Simulation summary

| crystal | symmetry | theory | result |
|---|---|---|---|
| Cu6Pt5Ni | Immm, No. 71 | r2SCAN | absolute value of the spin moment μ_S at the Ni site (SOC included) 0.75 μ_B; total spin magnetic moment with spin-orbit coupling 1.04 μB per formula unit |
| Au4CuCa | C2/m, No. 12 | r2SCAN | mean Bader effective charge Q_B of Ca 1.46 e; mean Bader effective charge Q_B of Cu 0.29 e; mean Bader effective charge Q_B of Au -0.44 e |
| ZrCu2K2Te4 | C222, No. 21 | r²SCAN+rVV10 | splitting of the top two valence bands 0.59 eV |
| HfCe2Rb2S6 | C2/m, No. 12 | r²SCAN+rVV10 | electron effective mass m* 1.30 m_e |
| HgCuAgI4 | P222, No. 16 | r²SCAN+rVV10 | calculated bandgap 0.89 eV |
| AgPuBr4 | C2/m | r²SCAN+rVV10 shifted to the HSE06 gap | static refractive index n(0) 1.94; high-frequency dielectric constant 3.76; n(589 nm) 1.99; optical birefringence (λ → ∞) 0.076; birefringence value (Δn) at λ = 589 nm 0.088; Abbe no. 26 |
| Na2TiSi4O11 | I4/m | r²SCAN shifted to the HSE06 gap | lowest photon energy with direct absorption coefficient α_dir ≥ 1 μm⁻¹ 4.48 eV; calculated absorption onset relative to the band gap 0.00 eV; lowest photon energy with direct absorption coefficient α_dir ≥ 10 μm⁻¹ 4.48 eV; direct optical absorption coefficient α at λ = 589 nm 0.00 per μm; photovoltaic efficiency limit of a 0.5 μm film from direct optical transitions 0.0 % |
| TaCo2Te6 | C2/m, No. 12 | r²SCAN+rVV10 | imaginary dielectric function ε_2 (interband only) at 3 eV 10; imaginary dielectric function ε_2 (interband only) at 5 eV 7.4 |
| Pu2I2Cl3 | C2/m, No. 12 | r²SCAN+rVV10 | spontaneous magnetization 0.66 T |
| SrCuAlGe2 | I-4m2 | r2SCAN | reflectivity (450 nm) 56 %; reflectivity (550 nm) 48 %; reflectivity (633 nm) 46 %; reflectivity (650 nm) 45 % |
| In5Se6 | C2/m | r²SCAN+rVV10 | elastic stiffness constant C46 6.1 GPa |
| NpDy3Rb3S8 | R-3m, No. 166 | r²SCAN+rVV10 | formation enthalpy -2.11 eV atom⁻¹ |